When RuCo₈Ni (P3m1) is calculated with PET-OMat-S (machine-learned potential), the single-crystal elastic constant C44 is 84.12 GPa. When PbSiGe2 (R3m) is calculated with PET-OMat-S (machine-learned potential), the single-crystal elastic constant C44 is 23.18 GPa. We ran SevenNet-l3i5 (machine-learned potential) on Th₂Al (I4/mcm) and found that its single-crystal elastic constant C44 is 25.69 GPa, its VRH Poisson's ratio is 0.362, its aggregate compressional wave velocity VP is 3.237 km s⁻¹, its shear sound speed (polycrystalline) is 1.506 km s⁻¹ and its Debye temperature from elastic constants is 165.9 K. We ran LDA on Ga₃SbAs₂ (P3m1) and found that its single-crystal elastic constant C44 is 35.57 GPa. We ran PET-OMAD-S (machine-learned potential) on TaVN₂ (P6̄m2) and found that its single-crystal elastic constant C44 is 199.1 GPa, its VRH Poisson's ratio is 0.217, its aggregate compressional wave velocity VP is 7.300 km s⁻¹, its shear sound speed (polycrystalline) is 4.390 km s⁻¹ and its Debye temperature from elastic constants is 680.5 K. When CaF2-type PtGa₂ (same cell size and shape as PtAl₂) is calculated with GGA-PBE, the single-crystal elastic constant C44 is 19.23 GPa. When L12 Ni₃Pt (Pm3̄m) is calculated with LDA, the single-crystal elastic constant C44 is 158.9 GPa, the maximum site-projected spin moment is 0.568 Bohr magnetons, the VRH Poisson's ratio is 0.320, the aggregate compressional wave velocity VP is 5.495 km s⁻¹, the shear sound speed (polycrystalline) is 2.826 km s⁻¹ and the Debye temperature from elastic constants is 420.0 K. We ran GFN1-xTB (tight binding) on Ti4TaC5 (R-3m) and found that its single-crystal elastic constant C44 is 170.4 GPa, its VRH Poisson's ratio is 0.247, its aggregate compressional wave velocity VP is 7.930 km s⁻¹, its shear sound speed (polycrystalline) is 4.596 km s⁻¹ and its Debye temperature from elastic constants is 720.9 K.